r²SCAN+rVV10//rev-vdW-DF2 gives solid Os(cod)(C7H7F) (C7H7F has SMILES Cc1ccc(F)cc1) (ordered P21/c representation of a disordered molecular crystal, 4-formula-unit primitive cell, hypothetically packed as in the analogous Ru compound) (remark: the same calculation in rev-vdW-DF2 missed its lab check on differences between like compounds; melting and decomposition are ignored) a log10(p_vap/Pa) at 25 °C of -4.1, a log10(p_vap/Pa) at 75 °C of -1.2, a log10(p_vap/Pa) at 125 °C of 1.0, a log10(p_vap/Pa) at 175 °C of 2.7 and a sublimation temperature at 1 Torr vapor pressure of 431 K. PBE0-D4//rev-vdW-DF2 gives solid Zn2(C9H18NO)2(Et)2 (C9H18NO has SMILES CC1(C)CCCC(C)(C)N1[O-]) (ordered model of a disordered molecular crystal, space group P-1, Z = 1 (primitive cell)) (remark: the same calculation in rev-vdW-DF2 missed its lab check on differences between like compounds; melting and decomposition are ignored; this method overstates metal-organics' vapor pressures, on average over tenfold) a log10(p_vap/Pa) at 25 °C of -1.8, a log10(p_vap/Pa) at 125 °C of 3.3, a log10(p_vap/Pa) at 175 °C of 5.0, a log10(p_vap/Pa) at 225 °C of 6.3 and a sublimation temperature at 1 Torr vapor pressure of 369 K. PBE0-D4//rev-vdW-DF2 predicts that solid Ag2(C10H19N2)2 (C10H19N2 has SMILES CC(C)(C)N=C1CCC(C)(C)[N-]1) (molecular crystal, space group P21/c, 2 formula units per primitive cell) (remark: the same calculation in rev-vdW-DF2 missed its lab check on differences between like compounds; melting and decomposition are ignored; this method overstates metal-organics' vapor pressures, on average over tenfold; a very soft mode may overstate the entropy and pressure) has a log10(p_vap/Pa) at 25 °C of -6.5, a log10(p_vap/Pa) at 200 °C of 2.4, a log10(p_vap/Pa) at 250 °C of 3.9, a log10(p_vap/Pa) at 300 °C of 5.0 and a sublimation temperature at 1 Torr vapor pressure of 463 K. r²SCAN-D4//rev-vdW-DF2 gives solid Zr2(thd)2(OiPr)6 (molecular crystal, space group P-1, 1 formula unit per primitive cell, an ordered model of a disordered crystal) (remark: the same calculation in rev-vdW-DF2 missed its lab check on differences between like compounds; melting and decomposition are ignored; this method overstates metal-organics' vapor pressures, on average over tenfold; a very soft mode may overstate the entropy and pressure) a log10(p_vap/Pa) at 25 °C of -6.9, a log10(p_vap/Pa) at 175 °C of 2.8, a log10(p_vap/Pa) at 225 °C of 4.8 and a log10(p_vap/Pa) at 275 °C of 6.3. PBE0-D4//rev-vdW-DF2 predicts that solid Fe(C8H13SeSi)(C5H5) (C8H13SeSi has SMILES C[Si](C)(C)[Se]c1ccc[cH-]1) (molecular solid, orthorhombic Pnma, 4 formula units per unit cell) (remark: the same calculation in rev-vdW-DF2 missed its lab check on differences between like compounds; melting and decomposition are ignored; this method overstates metal-organics' vapor pressures, on average over tenfold) has a log10(p_vap/Pa) at 25 °C of -0.2, a log10(p_vap/Pa) at 50 °C of 1.2, a log10(p_vap/Pa) at 100 °C of 3.3, a log10(p_vap/Pa) at 150 °C of 4.9 and a sublimation temperature at 1 Torr vapor pressure of 343 K. PBE0-D4//rev-vdW-DF2 gives solid Os(C14H15)(C5Me5) (C14H15 has SMILES Cc1c2c(c(C)[c-]3cccc13)CCC2) (hypothetical molecular crystal isostructural with its ruthenium counterpart, space group P-1, 2 formula units per primitive cell) (remark: the same calculation in rev-vdW-DF2 missed its lab check on differences between like compounds; melting and decomposition are ignored; this method overstates metal-organics' vapor pressures, on average over tenfold) a log10(p_vap/Pa) at 25 °C of -2.4, a log10(p_vap/Pa) at 125 °C of 2.6, a log10(p_vap/Pa) at 175 °C of 4.3, a log10(p_vap/Pa) at 225 °C of 5.6 and a sublimation temperature at 1 Torr vapor pressure of 385 K.